First-principles data

When C8H20Br4N2Pb in P21/c is calculated with r2SCAN+rVV10 shifted to the HSE06 gap, the n(0) is 1.85, the electronic part of the relative permittivity (ε_el) is 3.41, the refractive index at 589 nm is 1.91, the birefringence in the long-wavelength limit is 0.050, the birefringence value (Δn) at λ = 589 nm is 0.074 and the V-number is 15.
We ran r2SCAN+rVV10 shifted to the HSE06 gap on Ba2SrBi2 in Ibam, orthorhombic and found that its n(0) is 2.96, its electronic part of the relative permittivity (ε_el) is 8.74, its refractive index at 589 nm is 3.90, its birefringence in the long-wavelength limit is 0.128, its birefringence value (Δn) at λ = 589 nm is 0.952 and its lowest photon energy with direct absorption coefficient α_dir ≥ 1 μm⁻¹ is 1.22 eV.
When BaZr(PO4)2 in P-3, trigonal is calculated with r2SCAN shifted to the HSE06 gap, the n(0) is 1.69, the electronic part of the relative permittivity (ε_el) is 2.87, the refractive index at 589 nm is 1.71, the birefringence in the long-wavelength limit is 0.028, the birefringence value (Δn) at λ = 589 nm is 0.029 and the V-number is 52.
We ran r2SCAN+rVV10 shifted to the HSE06 gap on cubic N2O4 and found that its n(0) is 1.77, its electronic part of the relative permittivity (ε_el) is 3.15, its refractive index at 589 nm is 1.82, its V-number is 24, its lowest photon energy with direct absorption coefficient α_dir ≥ 1 μm⁻¹ is 4.41 eV and its calculated absorption onset energy minus bandgap is 0.00 eV.
We ran r2SCAN+rVV10 shifted to the HSE06 gap on (NO)(BrF4) in I4cm, tetragonal and found that its n(0) is 1.78, its electronic part of the relative permittivity (ε_el) is 3.15, its refractive index at 589 nm is 1.84, its birefringence in the long-wavelength limit is 0.161, its birefringence value (Δn) at λ = 589 nm is 0.161 and its V-number is 14.
When K4Ac3PuS8 in R-3m, rhombohedral is calculated with r2SCAN+rVV10 shifted to the HSE06 gap, the n(0) is 2.00, the electronic part of the relative permittivity (ε_el) is 4.00, the refractive index at 589 nm is 2.06, the birefringence in the long-wavelength limit is 0.103, the birefringence value (Δn) at λ = 589 nm is 0.121 and the V-number is 24.
When PmAgCr2O8 in I-4m2, tetragonal is calculated with r2SCAN shifted to the HSE06 gap, the n(0) is 2.23, the electronic part of the relative permittivity (ε_el) is 4.96, the refractive index at 589 nm is 2.37, the birefringence in the long-wavelength limit is 0.110, the birefringence value (Δn) at λ = 589 nm is 0.127 and the lowest photon energy with direct absorption coefficient α_dir ≥ 1 μm⁻¹ is 3.06 eV.
We ran r2SCAN+rVV10 shifted to the HSE06 gap on C12H44N4O16P4 in P-1 and found that its n(0) is 1.55, its electronic part of the relative permittivity (ε_el) is 2.39, its refractive index at 589 nm is 1.55, its birefringence in the long-wavelength limit is 0.010, its birefringence value (Δn) at λ = 589 nm is 0.010 and its V-number is 83.
When BaGe2 in P4332, cubic is calculated with r2SCAN shifted to the HSE06 gap, the n(0) is 5.03, the electronic part of the relative permittivity (ε_el) is 25.3, the refractive index at 589 nm is 4.01, the lowest photon energy with direct absorption coefficient α_dir ≥ 1 μm⁻¹ is 0.60 eV, the calculated absorption onset energy minus bandgap is 0.14 eV and the lowest photon energy with direct absorption coefficient α_dir ≥ 10 μm⁻¹ is 1.08 eV.
We ran r2SCAN+rVV10 shifted to the HSE06 gap on NaVP2Se6 in C2, monoclinic and found that its n(0) is 2.60, its electronic part of the relative permittivity (ε_el) is 6.77, its refractive index at 589 nm is 2.83, its birefringence in the long-wavelength limit is 0.368, its birefringence value (Δn) at λ = 589 nm is 0.563 and its lowest photon energy with direct absorption coefficient α_dir ≥ 1 μm⁻¹ is 1.81 eV.
We ran r2SCAN+U shifted to the HSE06 gap on Ca12Co7FeO24 in P2, monoclinic and found that its n(0) is 2.12, its electronic part of the relative permittivity (ε_el) is 4.51, its refractive index at 589 nm is 2.23, its birefringence in the long-wavelength limit is 0.216, its birefringence value (Δn) at λ = 589 nm is 0.294 and its lowest photon energy with direct absorption coefficient α_dir ≥ 1 μm⁻¹ is 2.78 eV.
When Rb4Y3SbS8 in R-3m is calculated with r2SCAN+rVV10 shifted to the HSE06 gap, the n(0) is 2.34, the electronic part of the relative permittivity (ε_el) is 5.47, the refractive index at 589 nm is 2.52, the birefringence in the long-wavelength limit is 0.165, the birefringence value (Δn) at λ = 589 nm is 0.239 and the V-number is 8.9.
We ran r2SCAN+U shifted to the HSE06 gap on CuCoGaO4 in Imma, orthorhombic and found that its n(0) is 2.57, its electronic part of the relative permittivity (ε_el) is 6.58, its refractive index at 589 nm is 3.76, its birefringence in the long-wavelength limit is 0.192, its birefringence value (Δn) at λ = 589 nm is 1.224 and its lowest photon energy with direct absorption coefficient α_dir ≥ 1 μm⁻¹ is 1.88 eV.
When Pb3In2Br8 in C2/m, monoclinic is calculated with r2SCAN shifted to the HSE06 gap with spin–orbit coupling, the n(0) is 2.22, the electronic part of the relative permittivity (ε_el) is 4.94, the refractive index at 589 nm is 2.43, the birefringence in the long-wavelength limit is 0.086, the birefringence value (Δn) at λ = 589 nm is 0.169 and the lowest photon energy with direct absorption coefficient α_dir ≥ 1 μm⁻¹ is 2.47 eV.
When LiCa3P2H in Pnma, orthorhombic is calculated with r2SCAN shifted to the HSE06 gap, the n(0) is 2.58, the electronic part of the relative permittivity (ε_el) is 6.63, the refractive index at 589 nm is 2.87, the birefringence in the long-wavelength limit is 0.038, the birefringence value (Δn) at λ = 589 nm is 0.076 and the lowest photon energy with direct absorption coefficient α_dir ≥ 1 μm⁻¹ is 2.62 eV.
We ran r2SCAN+rVV10 shifted to the HSE06 gap on ordered Mg0.75Hg0.25Se in P-43m, cubic and found that its n(0) is 2.30, its electronic part of the relative permittivity (ε_el) is 5.29, its refractive index at 589 nm is 2.51, its lowest photon energy with direct absorption coefficient α_dir ≥ 1 μm⁻¹ is 2.35 eV, its calculated absorption onset energy minus bandgap is 0.02 eV and its lowest photon energy with direct absorption coefficient α_dir ≥ 10 μm⁻¹ is 3.04 eV.
When Rb2Mg(TeO3)2 in R-3m, rhombohedral is calculated with r2SCAN shifted to the HSE06 gap, the n(0) is 1.83, the electronic part of the relative permittivity (ε_el) is 3.34, the refractive index at 589 nm is 1.87, the birefringence in the long-wavelength limit is 0.162, the birefringence value (Δn) at λ = 589 nm is 0.182 and the V-number is 30.
We ran r2SCAN shifted to the HSE06 gap on HgAl4O7 in C2/c and found that its n(0) is 1.71, its electronic part of the relative permittivity (ε_el) is 2.93, its refractive index at 589 nm is 1.74, its birefringence in the long-wavelength limit is 0.049, its birefringence value (Δn) at λ = 589 nm is 0.053 and its V-number is 39.
When InRuF6 in R-3, rhombohedral is calculated with r2SCAN shifted to the HSE06 gap, the n(0) is 1.62, the electronic part of the relative permittivity (ε_el) is 2.62, the refractive index at 589 nm is 1.64, the birefringence in the long-wavelength limit is 0.008, the birefringence value (Δn) at λ = 589 nm is 0.011 and the V-number is 28.
We ran r2SCAN+rVV10 shifted to the HSE06 gap on ReO3Cl in P21/c, monoclinic and found that its n(0) is 1.99, its electronic part of the relative permittivity (ε_el) is 3.97, its refractive index at 589 nm is 2.05, its birefringence in the long-wavelength limit is 0.023, its birefringence value (Δn) at λ = 589 nm is 0.024 and its V-number is 25.
We ran r2SCAN shifted to the HSE06 gap on PbFCl-type LaSF and found that its n(0) is 2.28, its electronic part of the relative permittivity (ε_el) is 5.18, its refractive index at 589 nm is 2.38, its birefringence in the long-wavelength limit is 0.132, its birefringence value (Δn) at λ = 589 nm is 0.165 and its lowest photon energy with direct absorption coefficient α_dir ≥ 1 μm⁻¹ is 3.35 eV. Experiment gives LaSF (P4/nmm) a refractive index of 2.06 (at 589 nm, middle principal value).
We ran r2SCAN+rVV10 shifted to the HSE06 gap on FrPaTe3 in Pm-3m, cubic and found that its n(0) is 3.51, its electronic part of the relative permittivity (ε_el) is 12.3, its refractive index at 589 nm is 2.68, its lowest photon energy with direct absorption coefficient α_dir ≥ 1 μm⁻¹ is 0.91 eV, its calculated absorption onset energy minus bandgap is 0.06 eV and its lowest photon energy with direct absorption coefficient α_dir ≥ 10 μm⁻¹ is 0.97 eV.
We ran r2SCAN+U+rVV10 shifted to the HSE06 gap on Cs3Mo2Br9 in P63/mmc and found that its n(0) is 1.95, its electronic part of the relative permittivity (ε_el) is 3.80, its refractive index at 589 nm is 2.02, its birefringence in the long-wavelength limit is 0.019, its birefringence value (Δn) at λ = 589 nm is 0.024 and its V-number is 19.
We ran r2SCAN+rVV10 shifted to the HSE06 gap on K3CeNp2Te6 in C2/m, monoclinic and found that its n(0) is 2.43, its electronic part of the relative permittivity (ε_el) is 5.90, its refractive index at 589 nm is 2.77, its birefringence in the long-wavelength limit is 0.289, its birefringence value (Δn) at λ = 589 nm is 0.642 and its lowest photon energy with direct absorption coefficient α_dir ≥ 1 μm⁻¹ is 2.01 eV.
We ran r2SCAN shifted to the HSE06 gap on delafossite LuAgO2 in R-3m, rhombohedral and found that its n(0) is 2.12, its electronic part of the relative permittivity (ε_el) is 4.49, its refractive index at 589 nm is 2.19, its birefringence in the long-wavelength limit is 0.067, its birefringence value (Δn) at λ = 589 nm is 0.085 and its V-number is 21.
When C18H18Cu3N18Na2O6 in P-1 is calculated with r2SCAN+rVV10 shifted to the HSE06 gap, the n(0) is 1.88, the electronic part of the relative permittivity (ε_el) is 3.54, the refractive index at 589 nm is 2.00, the birefringence in the long-wavelength limit is 0.525, the birefringence value (Δn) at λ = 589 nm is 0.659 and the lowest photon energy with direct absorption coefficient α_dir ≥ 1 μm⁻¹ is 2.34 eV.
We ran r2SCAN shifted to the HSE06 gap with spin–orbit coupling on KHgTlTe in F-43m, cubic and found that its n(0) is 3.46, its electronic part of the relative permittivity (ε_el) is 12.0, its refractive index at 589 nm is 4.21, its lowest photon energy with direct absorption coefficient α_dir ≥ 1 μm⁻¹ is 1.12 eV, its calculated absorption onset energy minus bandgap is 0.01 eV and its lowest photon energy with direct absorption coefficient α_dir ≥ 10 μm⁻¹ is 1.63 eV.
When Tl2VBr5 in Cmcm is calculated with r2SCAN+U+rVV10 shifted to the HSE06 gap, the n(0) is 2.13, the electronic part of the relative permittivity (ε_el) is 4.53, the refractive index at 589 nm is 2.30, the birefringence in the long-wavelength limit is 0.016, the birefringence value (Δn) at λ = 589 nm is 0.077 and the lowest photon energy with direct absorption coefficient α_dir ≥ 1 μm⁻¹ is 2.29 eV.
When CHKN4O in P21/c is calculated with r2SCAN+rVV10 shifted to the HSE06 gap, the n(0) is 1.66, the electronic part of the relative permittivity (ε_el) is 2.75, the refractive index at 589 nm is 1.68, the birefringence in the long-wavelength limit is 0.301, the birefringence value (Δn) at λ = 589 nm is 0.323 and the V-number is 38.
We ran r2SCAN+rVV10 shifted to the HSE06 gap on C11H17NO9Zn in P1 and found that its n(0) is 1.65, its electronic part of the relative permittivity (ε_el) is 2.74, its refractive index at 589 nm is 1.69, its birefringence in the long-wavelength limit is 0.220, its birefringence value (Δn) at λ = 589 nm is 0.254 and its V-number is 26.
We ran r2SCAN+U shifted to the HSE06 gap on YCo4Au3O12 in Im-3, cubic and found that its n(0) is 2.62, its electronic part of the relative permittivity (ε_el) is 6.87, its refractive index at 589 nm is 2.78, its V-number is 12, its lowest photon energy with direct absorption coefficient α_dir ≥ 1 μm⁻¹ is 2.92 eV and its calculated absorption onset energy minus bandgap is 0.12 eV.
We ran r2SCAN+rVV10 shifted to the HSE06 gap on RbK2TaSe4 in I-42m, tetragonal and found that its n(0) is 2.14, its electronic part of the relative permittivity (ε_el) is 4.56, its refractive index at 589 nm is 2.29, its birefringence in the long-wavelength limit is 0.002, its birefringence value (Δn) at λ = 589 nm is 0.003 and its V-number is 8.0.